1. triclinic Rb6K3Rh2O9 in P1, #1: r²SCAN (remark: the magnetic order is undecided) net moment 0.00 μB/atom
2. cubic IrIn4 in Im-3m, #229: r²SCAN net moment 0.00 μB/atom
3. CsLiPbO3 in P21/m: r2SCAN+rVV10 net moment 0.00 μB/atom
4. monoclinic Ca3EuN2H2 in Pm, #6: r²SCAN net moment 0.88 μB/atom
5. Rb4EuSi2Se6 in C2: GGA-PBE net moment 0.54 μB/atom
6. MnPdSb in P4/nmm: r²SCAN net moment 1.38 μB/atom; vs measured: MnPdSb (C1b, F-43m): saturation moment per atom = 1.32 μB
7. LuBe2C2 in P-3m1: r²SCAN net moment 0.00 μB/atom
8. yuanjiangite (AuSn): r²SCAN net moment 0.00 μB/atom
9. rhombohedral La2MnTcO6 in R-3, #148: r2SCAN+U net moment 0.20 μB/atom
10. rhombohedral TiCr2 in R-3m, #166: r²SCAN net moment 0.00 μB/atom
11. tetragonal TiVAl6 in P4/mmm, #123: GGA-PBE net moment 0.00 μB/atom
12. orthorhombic SrLaNiO4 in Cmmm, #65: r2SCAN+U (remark: the magnetic order is undecided) net moment 0.14 μB/atom
13. BaBePH in P3m1: r²SCAN net moment 0.00 μB/atom
14. rhombohedral BaIr2Zn in R-3m, #166: r²SCAN (remark: the magnetic order is undecided) net moment 0.06 μB/atom
15. cubic GeP in F-43m, #216: r2SCAN+rVV10 net moment 0.00 μB/atom
16. TiNF in Pmmn: r2SCAN+rVV10 net moment 0.00 μB/atom
17. K2LiScSb2 in P-4m2: PBE0 net moment 0.00 μB/atom
18. BaPd2Si2 in I4/mmm: GGA-PBE net moment 0.00 μB/atom
19. trigonal Zr2TaC3 in P-3m1, #164: GGA-PBE net moment 0.00 μB/atom
20. orthorhombic CsYCoS3 in Cmcm, #63: r2SCAN+rVV10 net moment 0.00 μB/atom
21. Mg4Rh7As6 in Im-3m: r²SCAN net moment 0.00 μB/atom
22. Pb3GeO5 in P1: r2SCAN+rVV10 net moment 0.00 μB/atom
23. orthorhombic La2BiO3Br3 in Cmme, #67: r²SCAN net moment 0.00 μB/atom
24. CaLaAl2 in Ama2: r²SCAN net moment 0.00 μB/atom
25. tetragonal LaFe4P2 in P42/mnm, #136: r²SCAN net moment 1.51 μB/atom
26. monoclinic Li4TeO4 in C2/m, #12: r²SCAN net moment 0.00 μB/atom
27. monoclinic NaLi2ScBr6 in C2, #5: r2SCAN+rVV10 net moment 0.00 μB/atom
28. FeSiO3 in Pnma: r²SCAN net moment 0.00 μB/atom
29. orthorhombic SeO2 in Ama2, #40: r²SCAN net moment 0.00 μB/atom
30. Sr2Gd2O5 in R-3m: r²SCAN net moment 0.00 μB/atom
31. monoclinic LiInSi2O6 in Cc, #9: r²SCAN net moment 0.00 μB/atom
32. K4NdPt4 in I4/m: r²SCAN (remark: 4f moments left out) net moment 0.00 μB/atom